Calculated properties

| Crystal | Case | Functional | Remark | Result |
|---|---|---|---|---|
| thermal MoO$_{2}$Cl$_{2}$/SiH$_{4}$ ALD of MoSi$_{2}$ on tetragonal MoSi$_{2}$(110) with Mo/Si termination | doses: 10 Pa for 2 s then 100 Pa for 10 s, with 5 s purges | a mean-field microkinetic model on rev-vdW-DF2 (worse than guessing on published processes) | this model missed its lab check; some by-products' volatility is assumed; no growth of MoSi2, with solid SiO2 favoured; that may be false, as this functional puts deposition too far uphill; not yet steady | net Mo GPC at 200 °C 0.025 atoms/nm²; net Si GPC at 200 °C 0.050 atoms/nm² |
| thermal ALD of Mo on Mo(111) from Mo(CH2CHCH2)Cp(CO)2, then O3 | doses: 10 Pa for 2 s then 100 Pa for 10 s, with 5 s purges | a mean-field microkinetic model on r2SCAN+rVV10//rev-vdW-DF2 (worse than guessing on published processes) | this model missed its lab check; the growth of metal is probably false, as such processes give oxides; the precursor already loosens a ligand as it lands; the model has no sink for the precursor's carbon, so any that stays limits growth; saturation is unsure, as dense layers rebuild the surface; self-limited growth, with solid MoO2 favoured | net Mo GPC at 300 °C 0.38 atoms/nm² |